Computed values

gaseous Rh(NH2)(chd), name: amido(1,3-cyclohexadiene)rhodium by ωB97M-V without VV10//ωB97X-D3(BJ) (remark: not checked against measurements) → orientationally averaged static electronic polarizability 16.8 Å^3
gaseous RuCl(CO), name: carbonylchlororuthenium by ωB97M-V without VV10//ωB97X-D3(BJ) (remark: not checked against measurements; a ground state's spin is unsure) → orientationally averaged static electronic polarizability 10.3 Å^3
gaseous Fe(dmbd), name: (2,3-dimethylbutadiene)iron by ωB97M-V without VV10//ωB97X-D3(BJ) (remark: not checked against measurements) → orientationally averaged static electronic polarizability 18.2 Å^3
gaseous TaF2, name: tantalum difluoride by ωB97M-V without VV10//ωB97X-D3(BJ) (remark: not checked against measurements; a ground state's spin is unsure) → orientationally averaged static electronic polarizability 7.60 Å^3
gaseous MoOCl(OEt), name: chloro(ethoxo)oxomolybdenum by ωB97M-V without VV10//ωB97X-D3(BJ) (remark: not checked against measurements) → orientationally averaged static electronic polarizability 12.9 Å^3
gaseous SO(OH)2, name: sulfurous acid by ωB97M-V without VV10//ωB97X-D3(BJ) (remark: not checked against measurements) → orientationally averaged static electronic polarizability 5.17 Å^3
gaseous InMe2Cl, name: chlorodimethylindium by ωB97M-V without VV10//ωB97X-D3(BJ) (remark: not checked against measurements) → orientationally averaged static electronic polarizability 11.5 Å^3
gaseous GeO2, name: germanium dioxide by ωB97M-V without VV10//ωB97X-D3(BJ) (remark: not checked against measurements) → orientationally averaged static electronic polarizability 4.85 Å^3